Calculated properties

Calculations on (1,3-cyclohexadiene)(p-cymene)ruthenium adsorbed on a full inhibitor layer of (dimethylamino)trimethylsilane (bound by SiMe3(NMe2) + H* → SiC3H9* + C2H7N; 0.7 per nm²) on methyl-terminated amorphous SiO2 with residual OH (2.8 Si-CH3 and 1.4 OH per nm²), a model of SiOCH (1.45 nm² cell, gas at 10 Pa) with transition-state theory on rev-vdW-DF2//r2SCAN+rVV10 (remark: not checked against measurements; one patch of a glass that a learned potential made; the slab may have a lower form; with estimated vibrations) yield a log10 θ_eq of the intact molecule at 250 °C, neglecting reactions of -8.9.
With hybrid DFT (HSE06), we obtain for LiSr2Ge3 (Pnnm) (r2SCAN structure, axes c < a < b) an areal ballistic conductance for transport normal to the (111) plane of 0.236 ×10¹⁵ S/m².